First-principles data

CoCp(CO)2 adsorbed on bare GaAs(110), molecular adsorption, coverage 0.74 nm⁻² by r²SCAN+rVV10 => deformation energy of the surface 0.36 eV, molecular deformation energy on adsorption 0.17 eV, interaction energy of the deformed adsorbate and surface -1.30 eV, ΔEc,nl on adsorption (nonlocal dispersion term) -0.47 eV
trisilylamine adsorbed on hydroxylated monoclinic HfO2(001), with 7.6 bridging OH per nm², coverage 0.95 per nm², intact by r²SCAN+rVV10 => deformation energy of the surface 0.93 eV, molecular deformation energy on adsorption 2.82 eV, interaction energy of the deformed adsorbate and surface -4.76 eV, ΔEc,nl on adsorption (nonlocal dispersion term) -0.52 eV
SiH2I2 adsorbed on Si(100)-(2×1), with one NH2 and one H on each dimer, and every NH2 on the same side of the row, coverage 0.85 per nm², intact by r²SCAN+rVV10 (remark: at best metastable, as a reacted form is lower in r2SCAN+rVV10) => deformation energy of the surface 0.26 eV, molecular deformation energy on adsorption 0.80 eV, interaction energy of the deformed adsorbate and surface -1.63 eV, ΔEc,nl on adsorption (nonlocal dispersion term) -0.33 eV, ΔE_ZPE on adsorption 0.03 eV, top harmonic vibrational wavenumber of the adsorbate 2241 cm^-1
MeOH adsorbed on bare NiO(100), coverage 0.73 per nm², intact by r²SCAN+rVV10 (remark: no Hubbard U) => deformation energy of the surface 0.06 eV, molecular deformation energy on adsorption 0.01 eV, interaction energy of the deformed adsorbate and surface -0.94 eV, ΔEc,nl on adsorption (nonlocal dispersion term) -0.20 eV, ΔE_ZPE on adsorption 0.06 eV, top harmonic vibrational wavenumber of the adsorbate 3668 cm^-1
acetic acid adsorbed on fluorinated bixbyite Y2O3(111), with 9.3 F per nm², coverage 0.52 per nm², intact by r²SCAN+rVV10 (remark: one of several forms of this termination; at best metastable, as a reacted form is lower in r2SCAN+rVV10) => deformation energy of the surface 0.21 eV, molecular deformation energy on adsorption 0.11 eV, interaction energy of the deformed adsorbate and surface -1.53 eV, ΔEc,nl on adsorption (nonlocal dispersion term) -0.18 eV
acetylacetone (enol) adsorbed on TiN(111), with a full layer of F in the places of the next N, molecular adsorption, coverage 1.08 nm⁻² by r²SCAN+rVV10 (remark: an idealized termination) => deformation energy of the surface 0.01 eV, molecular deformation energy on adsorption 0.01 eV, interaction energy of the deformed adsorbate and surface -0.56 eV, ΔEc,nl on adsorption (nonlocal dispersion term) -0.41 eV
GaMe3 adsorbed on 4H-SiC(000-1), with one H on each top C atom, molecular adsorption, coverage 1.02 nm⁻² by r²SCAN+rVV10 => deformation energy of the surface 0.00 eV, molecular deformation energy on adsorption 0.01 eV, interaction energy of the deformed adsorbate and surface -0.46 eV, ΔEc,nl on adsorption (nonlocal dispersion term) -0.32 eV
EtSH adsorbed on graphite(0001), molecular adsorption, coverage 0.77 nm⁻² by r²SCAN+rVV10 => deformation energy of the surface 0.00 eV, molecular deformation energy on adsorption 0.00 eV, interaction energy of the deformed adsorbate and surface -0.36 eV, ΔEc,nl on adsorption (nonlocal dispersion term) -0.25 eV
Ti(NMe2)4 adsorbed on bare β-Si3N4(0001), molecular adsorption, coverage 0.67 nm⁻² by r²SCAN+rVV10 (remark: the surface is metastable, as it has a lower form; at best metastable, as a reacted form is lower in r2SCAN+rVV10) => deformation energy of the surface 1.34 eV, molecular deformation energy on adsorption 2.59 eV, interaction energy of the deformed adsorbate and surface -9.78 eV, ΔEc,nl on adsorption (nonlocal dispersion term) -1.03 eV
InMe3 adsorbed on fluorinated MgO(111), with 13.1 bridging F per nm², coverage 1.09 per nm², intact by r²SCAN+rVV10 => deformation energy of the surface 0.02 eV, molecular deformation energy on adsorption 0.01 eV, interaction energy of the deformed adsorbate and surface -0.50 eV, ΔEc,nl on adsorption (nonlocal dispersion term) -0.31 eV
GaEt3 adsorbed on chlorinated rutile TiO2(110), with 2.6 terminal Cl and 2.6 bridging Cl per nm², molecular adsorption, coverage 0.87 nm⁻² by r²SCAN+rVV10 (remark: at best metastable, as a reacted form is lower in r2SCAN+rVV10) => deformation energy of the surface 0.36 eV, molecular deformation energy on adsorption 0.44 eV, interaction energy of the deformed adsorbate and surface -2.07 eV, ΔEc,nl on adsorption (nonlocal dispersion term) -0.68 eV
Ti(NMe2)4 adsorbed on bare bixbyite In2O3(111), molecular adsorption, coverage 0.56 nm⁻² by r²SCAN+rVV10 => deformation energy of the surface 0.48 eV, molecular deformation energy on adsorption 1.72 eV, interaction energy of the deformed adsorbate and surface -5.02 eV, ΔEc,nl on adsorption (nonlocal dispersion term) -1.03 eV